Simulation summary

| Formula | Space group | Method | Result |
|---|---|---|---|
| Pt3Sc2 | Fdd2 | r2SCAN | mean atoms-in-molecules (AIM) basin volume for Sc 10.1 Å³; mean atoms-in-molecules (AIM) basin volume for Pt 22.3 Å³ |
| AlCa2O4 | I4/mmm | HSE06 | magnitude of the largest O magnetic moment within atomic spheres 0.27 μ_B |
| InSrY | Pnma | r2SCAN | mean atoms-in-molecules (AIM) basin volume for Sr 23.5 Å³; mean atoms-in-molecules (AIM) basin volume for Y 22.7 Å³; mean atoms-in-molecules (AIM) basin volume for In 56.9 Å³ |
| K4MgO12U3 | Im-3m | HSE06 | theoretical Eg^SOC 3.31 eV |
| Cs2SrZn2S4 | C2/m | r2SCAN+rVV10 | electron effective mass mn* (density of states) 0.33 m_0; effective density of states at the conduction band edge at room temperature 4.7e+18 cm⁻³; CB1–CB2 separation 0.26 eV; effective mass of a hole (m*h) 1.4 m_0; density-of-states mass md* for holes 4.1 m_0; Nv at room temperature 2.1e+20 cm⁻³ |
| AlCu2InSSe3 | P1 | HSE06 | theoretical Eg 1.6 eV |
| AsH2RbZn2 | Cmcm | r2SCAN | magnitude of CQ(Zn) 7.52 MHz; max. NQR freq. (Zn) 2.25 MHz; EFG Vzz (As) 3.84 ×10²¹ V/m²; asymmetry parameter η of the As EFG tensor 0.04; magnitude of CQ(As) 28.9 MHz; max. NQR freq. (As) 14.4 MHz |
| Hf2Se4Ti | C2/m | r2SCAN | mean atoms-in-molecules (AIM) basin volume for Hf 14.0 Å³; mean atoms-in-molecules (AIM) basin volume for Ti 11.6 Å³; mean atoms-in-molecules (AIM) basin volume for Se 27.9 Å³ |
| AlNb4 | Fmmm | r2SCAN | DOS(EF) 0.84 per eV per atom |
| KO8P2Tc | R-3 | r2SCAN | cell volume per atom 14 Å^3/atom |
| Ta3Mn2 | P4/mmm | r2SCAN | DOS(EF) 0.34 per eV per atom |
| IrMoNb14 | P4/mmm | r2SCAN | E_form -0.1 eV per atom |
| HfFeC | P-62m | r2SCAN | real part of the dielectric constant at a wavelength of 633 nm 8.9; Im(ε) at 633 nm 16 |
| C8HKN4O2 | P2_1/c | r2SCAN+rVV10 | magnitude of CQ(H) 0.228 MHz; max. NQR freq. (H) 0.178 MHz |
| Ag6Ba2Zn3 | P-62m | r2SCAN | CIELAB lightness L* 86; redness (a*) 1; b* coordinate in CIELAB colour space 1; metric chroma C*ab 2 |
| CrTiF6 | C2/m | r2SCAN+U | average electron effective mass 1.40 m_0 |